Calculated properties

Calculations on AlKSeTe (space group Cc) with DFT (r2SCAN) yield a total energy with respect to the I212121-ordered phase of -13.93 meV atom⁻¹. Calculations on AgPAsN (space group P1) with DFT (LDA) (remark: doubtful: it includes the strain energy of another functional's geometry) yield a total energy with respect to the I212121-ordered phase of 56.58 meV atom⁻¹. Calculations on MgGeSbAs (space group Ama2) (ordering with C2 symmetry, 58% of pairs unlike) with hybrid DFT (HSE06) (remark: doubtful: it includes the strain energy of another functional's geometry) yield a total energy with respect to the I212121-ordered phase of 63.97 meV atom⁻¹. Calculations on CdGePSb (space group P1) (ordering with P1 symmetry, 58% of pairs unlike) with DFT (PBEsol) yield a total energy with respect to the I212121-ordered phase of -8.232 meV atom⁻¹. With AM05, we obtain for AlCuSSe (space group Pc) (ordering with P1 symmetry, 50% of pairs unlike) (remark: doubtful: it includes the strain energy of another functional's geometry) a total energy with respect to the I212121-ordered phase of -1.879 meV atom⁻¹. With B1WC, we obtain for GaAgSO (space group Pc) (ordering with P1 symmetry, 50% of pairs unlike) (remark: doubtful: it includes the strain energy of another functional's geometry) a total energy with respect to the I212121-ordered phase of 14.09 meV atom⁻¹. Calculations on MgSiAsP (space group Cc) (ordering with P1 symmetry, 67% of pairs unlike) with DFT (LDA) (remark: doubtful: it includes the strain energy of another functional's geometry) yield a total energy with respect to the I212121-ordered phase of -2.523 meV atom⁻¹. Calculations on InAgTeSe (space group Pc) (ordering with P1 symmetry, 50% of pairs unlike) with optPBE-vdW (remark: doubtful: it includes the strain energy of another functional's geometry) yield a total energy with respect to the I212121-ordered phase of 4.286 meV atom⁻¹.